Calculations on Sc<sub>5</sub>Fe in C2/m, #12 with r2SCAN yield a formation energy of 0.05 eV atom⁻¹.

Calculations on Fe(SeO<sub>3</sub>)<sub>2</sub> in P2<sub>1</sub>/c, #14 with r2SCAN+U yield a B/G ratio of 1.43, a longitudinal wave speed c<sub>L</sub> of 3.75 km s⁻¹, a transverse wave speed c<sub>T</sub> of 2.26 km s⁻¹, a Debye velocity of 2.50 km s⁻¹, a θ<sub>Debye</sub> of 303 K and a glass limit of κ<sub>lat</sub> of 0.76 W m-1 K-1.